{"formula": "Hf2ZrTi7Zn10", "sg": "I4mm", "xc": "PET-OMat-S (machine-learned potential)", "transverse sound velocity vt of the polycrystalline aggregate [km/s]": 2.556, "elastic-constant Debye temperature TD [K]": 335.3}
{"formula": "InAlPt2Pd4", "sg": "I4/mmm, no. 139", "xc": "r²SCAN", "transverse sound velocity vt of the polycrystalline aggregate [km/s]": 2.112, "elastic-constant Debye temperature TD [K]": 285.0}
{"formula": "HgCd2ZnTe4", "sg": "P-42m, no. 111", "xc": "Stillinger-Weber (force field)", "transverse sound velocity vt of the polycrystalline aggregate [km/s]": 1.716, "elastic-constant Debye temperature TD [K]": 179.3}
{"formula": "Cu2ThBa2Se5", "sg": "C2/m, no. 12", "xc": "GGA-PBEsol", "transverse sound velocity vt of the polycrystalline aggregate [km/s]": 1.985, "elastic-constant Debye temperature TD [K]": 223.3}
{"formula": "Cr4FeIr4", "sg": "Imm2", "xc": "GGA-PBEsol", "transverse sound velocity vt of the polycrystalline aggregate [km/s]": 3.318, "elastic-constant Debye temperature TD [K]": 474.8}
{"formula": "Ni5CoCr2", "sg": "I4/mmm, no. 139", "xc": "PET-OMat-S (machine-learned potential)", "transverse sound velocity vt of the polycrystalline aggregate [km/s]": 3.481, "elastic-constant Debye temperature TD [K]": 518.6}
{"formula": "GaMg5Pt4", "sg": "C2/m, no. 12", "xc": "PET-OMat-S (machine-learned potential)", "transverse sound velocity vt of the polycrystalline aggregate [km/s]": 2.002, "elastic-constant Debye temperature TD [K]": 253.0}
{"formula": "Rh2Au2Ge2Se7S", "sg": "Cm, no. 8", "xc": "MACE-MPA-0 (machine-learned potential)", "transverse sound velocity vt of the polycrystalline aggregate [km/s]": 1.715, "elastic-constant Debye temperature TD [K]": 206.0}
{"formula": "NiCo3Ti2SiGe3", "sg": "P1, no. 1", "xc": "PET-OMat-S (machine-learned potential)", "transverse sound velocity vt of the polycrystalline aggregate [km/s]": 2.736, "elastic-constant Debye temperature TD [K]": 382.0}
{"formula": "SnAu3Ag5", "sg": "Imm2, no. 44", "xc": "PET-OMAD-S (machine-learned potential)", "transverse sound velocity vt of the polycrystalline aggregate [km/s]": 1.445, "elastic-constant Debye temperature TD [K]": 187.8}
{"formula": "Zn2Cd3SeTe2S2", "sg": "Pm, no. 6", "xc": "MACE-MPA-0 (machine-learned potential)", "transverse sound velocity vt of the polycrystalline aggregate [km/s]": 1.801, "elastic-constant Debye temperature TD [K]": 197.3}
{"formula": "Mg3CdS3Se", "sg": "Pmmm", "xc": "MACE-MPA-0 (machine-learned potential)", "transverse sound velocity vt of the polycrystalline aggregate [km/s]": 3.237, "elastic-constant Debye temperature TD [K]": 398.9}
{"formula": "V3WCo4Ge4", "sg": "Pm", "xc": "MACE-MPA-0 (machine-learned potential)", "transverse sound velocity vt of the polycrystalline aggregate [km/s]": 2.414, "elastic-constant Debye temperature TD [K]": 345.1}
{"formula": "Al5FeMn4", "sg": "P4/mmm, no. 123", "xc": "GGA-PBEsol", "transverse sound velocity vt of the polycrystalline aggregate [km/s]": 3.595, "elastic-constant Debye temperature TD [K]": 514.9}
{"formula": "Rh2CoFeAs4", "sg": "Cc, no. 9", "xc": "PET-OMat-S (machine-learned potential)", "transverse sound velocity vt of the polycrystalline aggregate [km/s]": 2.696, "elastic-constant Debye temperature TD [K]": 366.3}
{"formula": "Pd2Ni2PtLa", "sg": "Cmmm, no. 65", "xc": "r²SCAN", "transverse sound velocity vt of the polycrystalline aggregate [km/s]": 2.398, "elastic-constant Debye temperature TD [K]": 312.5}